DFT results

1. hexagonal Ru5Cu intermetallic (P-62m, no. 189): HSE06 hybrid DFT elastic modulus C33 607.6 GPa, elastic modulus C44 111.4 GPa, ν_VRH 0.302, longitudinal wave speed cL in a polycrystal 6.553 km s⁻¹, transverse elastic wave velocity in the polycrystal 3.492 km s⁻¹, Debye temperature from elastic constants 494.1 K